Calculated properties

Task: estimate the r²SCAN result for CaMn4In8 (I4/mmm).
Answer: Mn 3d electron count per atom (filled states) 5.6, mean energy of the filled manganese 3d states measured from the Fermi level -3.18 eV, In 5s electron count per atom (filled states) 1.2, mean energy of the filled indium 5s states measured from the Fermi level -5.81 eV, In 5p electron count per atom (filled states) 2.3 and mean energy of the filled indium 5p states measured from the Fermi level -3.34 eV

Task: estimate the r²SCAN result for NaBiCr2O8 (I-4m2).
Answer: O 2p electron count per atom (filled states) 4.7 and DOS-weighted average of E − E_VBM over occupied O 2p states -1.96 eV

Q: What does r²SCAN give for BiScTeO6 (P-31c)?
A: The Bi 6s electron count per atom (filled states) is 1.9, the DOS-weighted average of E − E_VBM over occupied Bi 6s states is -8.37 eV, the Bi 6p electron count per atom (filled states) is 1.2, the DOS-weighted average of E − E_VBM over occupied Bi 6p states is -4.33 eV, the Sc 3d electron count per atom (filled states) is 1.1 and the DOS-weighted average of E − E_VBM over occupied Sc 3d states is -3.26 eV.

Task: estimate the r²SCAN result for NbAuIn2 (P4/mmm).
Answer: In 5p electron count per atom (filled states) 2.1 and mean energy of the filled indium 5p states measured from the Fermi level -4.10 eV

Task: estimate the r²SCAN+rVV10 result for Bi2Sn3Te6 (R-3m).
Answer: Te 5s electron count per atom (filled states) 1.8, DOS-weighted average of E − E_VBM over occupied Te 5s states -11.37 eV, Te 5p electron count per atom (filled states) 4.3 and DOS-weighted average of E − E_VBM over occupied Te 5p states -2.85 eV

Task: estimate the r²SCAN+rVV10 result for K2GeOS2 (C2/m).
Answer: O 2p electron count per atom (filled states) 5.0, DOS-weighted average of E − E_VBM over occupied O 2p states -3.03 eV, S 3p electron count per atom (filled states) 4.9 and DOS-weighted average of E − E_VBM over occupied S 3p states -0.99 eV

Q: What does r²SCAN give for Ba6Bi2Te3O18 (Immm)?
A: The Te 5s electron count per atom (filled states) is 0.7, the DOS-weighted average of E − E_VBM over occupied Te 5s states is -9.50 eV, the Te 5p electron count per atom (filled states) is 1.3, the DOS-weighted average of E − E_VBM over occupied Te 5p states is -5.44 eV, the O 2p electron count per atom (filled states) is 5.2 and the DOS-weighted average of E − E_VBM over occupied O 2p states is -2.52 eV.

Task: estimate the r²SCAN+rVV10 result for Ba8Pt3Cu (R-3m).
Answer: Ba 5p electron count per atom (filled states) 6.0, mean energy of the filled barium 5p states measured from the Fermi level -14.26 eV, Pt 5d electron count per atom (filled states) 9.5, mean energy of the filled platinum 5d states measured from the Fermi level -3.07 eV, Cu 3d electron count per atom (filled states) 9.9 and mean energy of the filled copper 3d states measured from the Fermi level -3.07 eV

Task: estimate the r²SCAN result for ZnMnInS4 (Imma).
Answer: Zn 3d electron count per atom (filled states) 10, mean energy of the filled zinc 3d states measured from the Fermi level -7.06 eV, Mn 3d electron count per atom (filled states) 5.2, mean energy of the filled manganese 3d states measured from the Fermi level -3.54 eV, In 5s electron count per atom (filled states) 0.9 and mean energy of the filled indium 5s states measured from the Fermi level -7.11 eV

Task: estimate the r²SCAN result for Sc6PdAl5 (Cmmm).
Answer: Sc 3d electron count per atom (filled states) 1.9, mean energy of the filled scandium 3d states measured from the Fermi level -1.97 eV, Pd 4d electron count per atom (filled states) 9.2, mean energy of the filled palladium 4d states measured from the Fermi level -3.54 eV, Al 3p electron count per atom (filled states) 2.5 and mean energy of the filled aluminum 3p states measured from the Fermi level -2.65 eV

Q: What does r²SCAN give for Y4ZnIn3 (P4/mmm)?
A: The In 5p electron count per atom (filled states) is 2.3 and the mean energy of the filled indium 5p states measured from the Fermi level is -2.14 eV.

Q: What does r²SCAN+rVV10 give for C7H12NO5P (P-1)?
A: The O 2p electron count per atom (filled states) is 4.9, the DOS-weighted average of E − E_VBM over occupied O 2p states is -4.02 eV, the N 2p electron count per atom (filled states) is 3.9 and the DOS-weighted average of E − E_VBM over occupied N 2p states is -8.06 eV.